Calculated properties

4H-carborundum in P6$_{3}$mc, No. 186, substitutional Mn impurity at the Si site (MnSi), 4H structure, k site of the Si sublattice, defect charge +1, 2 unpaired spins, 1E20 defects/cm3, scattering by free electrons and holes omitted, mean over crystal directions | PBEsol (partly with r²SCAN force constants) + T-matrix and Boltzmann transport (remark: the same calculation in r2SCAN missed its lab check on dopants that give free carriers; the defect's scattering is probably a little low; leaves out scattering by the defect's spin or reorientation; from a small supercell, whose images affect the defect strongly) | LTC at room temperature with the defect modelled solely by changes in interatomic force constants: 310 W m-1 K-1